Computed values

Task: estimate the transition-state theory on HSE06-D3(BJ)//r2SCAN+rVV10 result for the reaction O-WF5* + H2Se → O-WF4(SeH)* + HF (co-reactant's ligand exchange; following O-H* + WF6 → O-WF5* + HF; the grafted W is bonded to one O of the surface) on SiO2(101) (α-cristobalite, 4.9 single silanols/nm²) (1.63 nm² cell) (remark: r2SCAN+rVV10 missed its lab check on barriers; a higher saddle may lie on the way).
Answer: decadic logarithm of the unimolecular rate constant (s⁻¹) for reaction of the adsorbed complex at 300 °C 0.9 and decadic logarithm of the unimolecular rate constant (s⁻¹) for reaction of the adsorbed complex at 400 °C 2.1

Q: What does transition-state theory on r2SCAN+rVV10 give for the etch step (*O)(*Si)(*SiH)SiH + HCl(g) → (*O)(*SiH)SiHCl + *SiH (HCl breaking the Si-Si back bond; O inserted in one of its back bonds) on (2×1) Si(100) with one hydrogen atom chemisorbed on each atom of the surface dimers (1.18 nm² cell) (remark: this method missed its lab check on barriers)?
A: The decadic logarithm of the barrier-crossing rate constant in s⁻¹ from the adsorbed state at 25 °C is -14.4, the decadic logarithm of the barrier-crossing rate constant in s⁻¹ from the adsorbed state at 250 °C is -3.0 and the decadic logarithm of the barrier-crossing rate constant in s⁻¹ from the adsorbed state at 600 °C is 3.1.

Task: estimate the transition-state theory on HSE06-D3(BJ)//r2SCAN+rVV10 with a ωB97M-V cluster correction result for the reaction Si-N-H* + WF6 → Si-N-WF5* + HF (next cycle's ligand exchange; following N-H* + SiCl4 → N-SiCl3* + HCl and then N-SiCl3* + NH3 → N-SiCl2(NH2)* + HCl and then N-SiCl2(NH2)* + NH3 → N-SiCl(NH2)2* + HCl and then N-SiCl(NH2)2* + NH3 → N-Si(NH2)3* + HCl; the grafted Si is bonded to one NH of the surface) on β-phase Si3N4(0001) at coverages of 6.0 NH2 nm⁻² and 6.0 NH nm⁻² (1.50 nm² cell) (remark: r2SCAN+rVV10 missed its lab check on barriers).
Answer: decadic logarithm of the unimolecular rate constant (s⁻¹) for reaction of the adsorbed complex at 400 °C 4.9

Task: estimate the transition-state theory on r2SCAN+rVV10 result for the ligand transfer F* + HCOOH → HCOO* + HF, which hands HCOO to a top Al atom (originally bonded to 2 O and 2 F) on fluorinated α-Al2O3(0001) with 10.2×10¹⁴ F/cm² (1.37 nm² cell) (remark: this method missed its lab check on barriers; a lower path may exist; the products lie above the transition state; the starting site has a lower form).
Answer: common logarithm of the elementary-step rate constant in s⁻¹ at 150 °C, referenced to the adsorbed state -0.2, common logarithm of the elementary-step rate constant in s⁻¹ at 250 °C, referenced to the adsorbed state 2.4 and common logarithm of the elementary-step rate constant in s⁻¹ at 350 °C, referenced to the adsorbed state 4.1

Q: What does transition-state theory on rev-vdW-DF2//r2SCAN+rVV10 give for the etch step (*Ge)2(*GeH)Ge(SH) + HF(g) + H2O(g) → (*Ge)(*GeH)GeF(SH) + *GeH + H2O(g) (HF breaking the Ge-Ge back bond, with H2O as the proton's relay) on (2×1)-reconstructed Ge(100) with SH/H-capped dimers (one of each per dimer), every SH on the same side of the row (at a site where one Ge atom starts bonded to S at 2.26, Ge at 2.45, Ge at 2.46, Ge at 2.50 Å, 1.28 nm² cell) (remark: r2SCAN+rVV10 missed its lab check on barriers)?
A: The common logarithm of the elementary-step rate constant in s⁻¹ at 25 °C, referenced to the adsorbed state is -16.3, the common logarithm of the elementary-step rate constant in s⁻¹ at 250 °C, referenced to the adsorbed state is -4.5 and the common logarithm of the elementary-step rate constant in s⁻¹ at 600 °C, referenced to the adsorbed state is 1.8.